DFT results

r2SCAN+SOC run on tetragonal YRh₂B₂C(100) surface in I4/mmm, 9.4 Å thick film finished: calculated band gap = 0.0 eV